Calculated properties

| crystal | symmetry | system | functional | remark | result |
|---|---|---|---|---|---|
| Ba3Rh4Ge16 | I4/mmm | r2SCAN structure | r2SCAN | - | ρλ along the a axis at constant λ 18.9 ×10⁻¹⁶ Ω m²; ρ₀λ product along c (constant mean free path approximation) 32.5 ×10⁻¹⁶ Ω m²; resistivity-mean free path product ρλ in the constant-λ approximation (from the orientationally averaged conductivity) 21.9 ×10⁻¹⁶ Ω m² |
| (CH3)3CN on the Al-terminated (110) surface of Al3Ta | - | - | optB88-vdW//rev-vdW-DF2 | the same calculation in rev-vdW-DF2 missed its lab check | E_f [CH4(g)/NH3(g)/H2(g) reference] 1.38 eV |
| two-dimensional GeS monolayer with the SnS-type lattice | - | at -2% strain along the armchair axis with the other axis held, in a form with no polar shift, on the polar form's lattice | LDA | not checked against measurements | total-energy difference E − E(polar) 46.35 meV per 4-atom cell |
| molybdenum monocarbide | P-6m2 | vacancy-assisted Al migration, on Mo's site, paired with a vacancy of Mo | r2SCAN | - | QTAIM charge of Al in the ground-state configuration 2.37 e; Al magnetic moment in the lowest-energy configuration 0.0 μB; relaxation volume Ω_rel of the lowest-energy state -2.4 Å3; shortest Al-C distance in the lowest-energy state 2.19 Å; shortest Al-Mo distance in the lowest-energy state 2.77 Å |
| one N atom on pristine 2D SiO2 (freestanding hexagonal bilayer) | - | - | r²SCAN+rVV10 | not checked against measurements; roughly relaxed, and needn't be a minimum or a saddle | energy relative to the free atom (held at the neck of the widest channel) 0.06 eV |
| CH3C(CH3)O on (131)-oriented C54 TiSi2 with a mixed Si/Ti terminating layer (crystal axes chosen so that a < b < c) | - | - | RPBE//rev-vdW-DF2 | the same calculation in rev-vdW-DF2 missed its lab check | Ead (negative = bound) -0.98 eV; E_f [CH4(g)/H2O(g)/H2(g) reference] 2.20 eV |
| the reaction Rh(C2H4)2(Cp)* → Rh(cyclo[CCHCHCHCH])(C2H4)2* + H* on Rh(111) precovered with 3.8 NH per nm² | - | 1.57 nm² cell | harmonic transition-state theory on r²SCAN+rVV10//rev-vdW-DF2 | the same calculation in rev-vdW-DF2 missed its lab check on clean surfaces' barriers; the slab's lower magnetic state isn't used; may be too fast, as any rise to the separated fragments isn't counted | log10(k1/s⁻¹), forward step, T = 200 °C 7.6; log10(k1/s⁻¹), forward step, T = 300 °C 8.5; log10(k1/s⁻¹), forward step, T = 400 °C 9.2 |
| TiO2 (anatase, 8 f.u.) with Ti partially replaced by 2 Sc and 2 Ta | - | lowest arrangement found, stress-free, space group P-1, the ideal anatase cell's axes a ≤ b, single domain at 0 K and fixed strain | r²SCAN+rVV10 with PBEsol's Born charges and ε∞ | this method missed its lab check | a-axis large-signal dielectric constant κ for a ±1 MV/cm field swing 49.4; a-axis polarisation induced by a field of 1 MV/cm 4.29 μC/cm2; volumetric energy density on charging to 1 MV cm⁻¹ along a 2.11 J/cm³ |
| Ce-doped o-ZrO2 (Pca2₁) at 12.5% of the cation sites, with the dopants layered in successive adjacent cation planes perpendicular to b | - | stress-free, Zr28Ce4O64 cell, uniform polarization reversal through the tetragonal structure | r²SCAN+rVV10 | not checked against measurements | barrier height for polarization switching 21.0 meV per formula unit; E_reversed − E_initial (dopants fixed in place) -0.2 meV per formula unit; Ps = ΔP/2 along the c axis 46.1 μC/cm2 |
| [Hf(HO2)2(O2)(OH)2]2− in water | - | distorted pentagonal bipyramidal, singlet, ligand bound by 4 O and 1 OH, protonated at O and coordinated O; ligand, in any protonation state: peroxide | B3LYP-D4/C-PCM with no outer waters | - | shortest Hf–O(ligand) bond length 2.067 Å; longest bond length from Hf to the ligand's O 2.159 Å; bond length from Hf to the ligand's OH 2.419 Å; shortest Hf–O(hydroxo) bond distance 2.070 Å; longest Hf–OH bond length 2.125 Å |
| the gas-phase ion-pair formation e⁻ + ZrCl2(OH)2 → ZrCl(OH)2⁺ + Cl⁻ + e⁻ | - | - | ωB97M-V//ωB97X-D3(BJ) | not checked against measurements | thermochemical threshold Eth(0 K) 8.34 eV |
| amorphous SiO2 surface bearing 4.1 OH groups per nm² | - | reaction O-H* + MoCp2H2 → O-MoH(C5H5)2* + H2 (MoCp2H2 = bis(cyclopentadienyl)dihydridomolybdenum) at a full inhibitor layer of bis(dimethylamino)dimethylsilane (bound by SiMe2(NMe2)2 + H* → SiC4H12N* + C2H7N; 2.1 per nm²), 1.45 nm² cell, gas at 10 Pa | transition-state theory on HSE06-D3(BJ)//r²SCAN+rVV10 | not checked against measurements; a spectator ligand has slipped on or left its metal; an unconfirmed saddle; one patch of a glass that a learned potential made; the separated products may be too high; the slab has a lower form; with estimated vibrations | log10 of the net rate per site in s⁻¹ at 150 °C, ignoring competing reactions -28.9; log10 of the net rate per site in s⁻¹ at 250 °C, ignoring competing reactions -23.5; log10 of the net rate per site in s⁻¹ at 350 °C, ignoring competing reactions -19.7 |
| gas-phase reaction BCl2(NH2) → BCl2 + NH2 | - | - | a collision-limit estimate on PBE0-D3(BJ) | not checked against measurements | log10 of an upper bound on the high-pressure rate constant in s⁻¹ at 200 °C -42.2; log10 of an upper bound on the high-pressure rate constant in s⁻¹ at 300 °C -31.5; log10 of an upper bound on the high-pressure rate constant in s⁻¹ at 400 °C -24.1 |
| Si vacancy near the interface of HfO2/SiO2 on Si0.75Ge0.25(001) strained to Si | - | 7.3 Å into the Si0.75Ge0.25 from interface 1, the upper (001) face of Si0.75Ge0.25 against SiO2, at a site bonded to 2 Ge + 2 Si, Fermi level at the VBM of Si0.75Ge0.25, against Si | HISS | one site in one model; a nearby site is lower; a lower state of another sort isn't counted; not converged with the cell's size; not checked against measurements | E_form(q = +1) 3.85 eV |
| atomic fluorine adsorbed on the Al–Sc-terminated (111) surface of Al3Sc | - | 1.1 F atoms/nm², most stable site | rev-vdW-DF2 | - | Δr_max (host atoms) 0.27 Å; host-lattice strain energy 0.24 eV |
| a-InGaZnO4 at a low density of 5.24 g/cm³ | - | Zn atom (bonded to 4 O; 3.69 Å from the defect) at interstitial H (charge -1; as H on metal; nearest metals In at 1.8 Å, In at 2.9 Å, Zn at 3.3 Å, In at 3.4 Å and Zn at 3.5 Å) | LAK on r²SCAN geometries | such values missed their lab check; a learned potential made the glass; usually not the lowest form at this charge | nuclear quadrupole coupling constant C_Q of ⁶⁷Zn 20.5 MHz |
| a-InGaZnO (In:Ga:Zn = 2:1:2) | - | Zn atom (bonded to 4 O at 1.88 to 2.13 Å), defect-free, quenched sample 1 | LAK on r²SCAN geometries | such values missed their lab check; a learned potential made the glass; the sign means little, as η is near 1 | nuclear quadrupole coupling constant C_Q of ⁶⁷Zn 41.8 MHz |
| N2O on unpassivated RuAl(110) | - | coverage 1.00 per nm², intact | r²SCAN+rVV10 | at best metastable, as a reacted form is lower in r2SCAN+rVV10 | min. d(O–Ru), adsorbate O to surface Ru 2.03 Å; min. d(N–Ru), adsorbate N to surface Ru 1.88 Å; maximum adsorption-induced N–O bond length change 0.170 Å; largest adsorption-induced change in N-N bond length 0.080 Å |
| a-InGaZnO (In:Ga:Zn = 3:1:1) | - | O atom (bonded to 2 Ga and 1 Zn; 2.99 Å from the defect) at an O vacancy holding one H (charge -1; as H on metal; the missing O was bonded to 2 In and 2 Zn; nearest metals Zn at 2.0 Å, In at 2.3 Å, In at 2.4 Å, Ga at 2.5 Å and Zn at 2.6 Å) | LAK on r²SCAN geometries | such values missed their lab check; a learned potential made the glass; it may ionize in a larger cell; metals trap two of the electrons, and in HSE06 such forms are almost never as stable as charge +1 | ¹⁷O NMR quadrupolar coupling parameter C_Q 5.36 MHz |
| a-Ga2O3 | - | O atom (bonded to 3 Ga; 3.43 Å from the defect) at interstitial H (charge +1; as a hydroxyl; nearest metals Ga at 2.3 Å, Ga at 2.4 Å, Ga at 2.4 Å, Ga at 2.8 Å and Ga at 3.0 Å) | r2SCAN | such values missed their lab check; a learned potential made the glass | ¹⁷O NMR quadrupolar coupling parameter C_Q 4.34 MHz; ηQ 0.10 |
| non-crystalline Ga-Zn oxide of metal composition Ga:Zn = 1:5 | - | O atom (neighbours Zn at 1.87 Å (which has 2 O), Zn at 2.01 Å (4 O), Zn at 2.05 Å (4 O), Zn at 2.12 Å (4 O); 3.01 Å from the defect) at an O vacancy (charge +1; the missing O was bonded to 4 Zn; nearest metals Zn at 1.7 Å, Zn at 1.9 Å, Zn at 2.1 Å, Zn at 2.5 Å and Zn at 3.4 Å) | r2SCAN | a learned potential made the glass; this form is never the stable one in HSE06 | atomic s spin population ρs in the PAW sphere 0.002 electrons; p-electron spin moment of the atom within its PAW sphere 0.047 electrons |
| gas-phase dissociation GaMe(OtBu)⁻ → GaMe + OtBu⁻ | - | - | ωB97M-V//ωB97X-D3(BJ) | not checked against measurements | ΔE_diss(0 K) 1.99 eV |
| interstitial O near the interface of amorphous Al2O3 on bixbyite In2O3(001) | - | 1.9 Å into the amorphous Al2O3 from interface 2, bonded to 2 Al + 1 In at charge +2, bonded to 4 Al at charge -2, Fermi level at the VBM of bixbyite In2O3, against O2 molecules | r2SCAN | one site in one model; the defect moves or rebonds away from this site; not checked against measurements | E_form(q = 0) 1.06 eV |
| polar orthorhombic (Pca21) Hf0.5Zr0.5O2 with Mg on 3.12% of the cation sites and compensating vacancies on 1.56% of the O sites | - | clamped to the polar phase's (001) plane at +2% biaxial strain, in its own lowest orientation, one quasi-random Zr16Hf15MgO63 cell | r²SCAN+rVV10 | not checked against measurements | shortest lattice parameter of the pseudocubic cell 4.982 Å; intermediate-length cell edge in the pseudocubic setting 5.139 Å; longest cell edge in the pseudocubic setting 5.346 Å |